Simulation summary

Compound	Space group	Case	Method	Remark	Result
Na<sub>2</sub>Tl<sub>3</sub>MnF<sub>9</sub>	Pmc2<sub>1</sub>	-	PBE+U	-	magnetic moment 0.20 μB per atom
GeBi<sub>3</sub>SbTe<sub>7</sub>	P3m1	+1.5% equibiaxial strain in (0001)	rev-vdW-DF2	-	energy relative to the unstrained cell 2.715 meV/atom; mean in-plane stress, positive in tension 0.942 GPa
Si3V2CN4	R-3m	-	LDA	-	formation energy -0.65 eV per atom
Zn<sub>7</sub>S<sub>4</sub>Se<sub>3</sub>	R3m	R3m-type order, 29% pairs of dissimilar atoms	r2SCAN+D4	doubtful: it includes the strain energy of another functional's geometry	formation energy -0.93 eV per atom